Computed values

Q: What does SCAN+rVV10 give for HgCdMgTe3(010) surface (Cm) (d_slab = 4.6 Å)?
A: The IP is 5.61 eV.